monoclinic La5Si5I3 in C2/m was studied in r2SCAN+rVV10, where its I 5p electron count per atom (filled states) equals 5.2 and its occupied I 5p band center relative to the Fermi level equals -4.44 eV. Sc4Co2PtZn in R-3m was studied in DFT-r2SCAN, where its Sc 3d electron count per atom (filled states) equals 2.0, its occupied Sc 3d band center relative to the Fermi level equals -1.98 eV, its Co 3d electron count per atom (filled states) equals 7.8, its occupied Co 3d band center relative to the Fermi level equals -1.98 eV, its Pt 5d electron count per atom (filled states) equals 8.9 and its occupied Pt 5d band center relative to the Fermi level equals -4.10 eV. Within DFT-r2SCAN, tetragonal barium copper phosphide BaCu6P2 in P4/mmm is found to have a Ba 5p electron count per atom (filled states) of 6.0, an occupied Ba 5p band center relative to the Fermi level of -13.77 eV, a Cu 3d electron count per atom (filled states) of 9.8, an occupied Cu 3d band center relative to the Fermi level of -3.08 eV, a P 3p electron count per atom (filled states) of 4.4 and an occupied P 3p band center relative to the Fermi level of -3.56 eV. Within DFT-r2SCAN, orthorhombic ruthenium palladium arsenide RuPd3As2 in Ibam is found to have an As 4p electron count per atom (filled states) of 3.4 and an occupied As 4p band center relative to the Fermi level of -4.85 eV. Within DFT-r2SCAN, trigonal KGaSiO4 in P31c is found to have a Si 3p electron count per atom (filled states) of 0.9, a VBM-referenced center of mass of the occupied Si 3p partial DOS of -3.60 eV, an O 2p electron count per atom (filled states) of 5.1 and a VBM-referenced center of mass of the occupied O 2p partial DOS of -2.10 eV. ScPdPtCu in I-4m2 was studied in DFT-r2SCAN, where its Sc 3d electron count per atom (filled states) equals 1.8, its occupied Sc 3d band center relative to the Fermi level equals -2.92 eV, its Pd 4d electron count per atom (filled states) equals 9.3, its occupied Pd 4d band center relative to the Fermi level equals -3.24 eV, its Pt 5d electron count per atom (filled states) equals 9.1 and its occupied Pt 5d band center relative to the Fermi level equals -3.37 eV. monoclinic Sc2Fe2Ge2C in C2/m was studied in DFT-r2SCAN, where its Sc 3d electron count per atom (filled states) equals 1.9, its occupied Sc 3d band center relative to the Fermi level equals -2.42 eV, its Fe 3d electron count per atom (filled states) equals 6.7, its occupied Fe 3d band center relative to the Fermi level equals -2.86 eV, its Ge 4s electron count per atom (filled states) equals 1.4 and its occupied Ge 4s band center relative to the Fermi level equals -9.30 eV. orthorhombic Cu2GeS3 in Imm2 was studied in DFT-r2SCAN, where its Cu 3d electron count per atom (filled states) equals 9.7, its occupied Cu 3d band center relative to the Fermi level equals -2.36 eV, its Ge 4s electron count per atom (filled states) equals 1.3, its occupied Ge 4s band center relative to the Fermi level equals -10.88 eV, its Ge 4p electron count per atom (filled states) equals 2.1 and its S 3p electron count per atom (filled states) equals 4.7.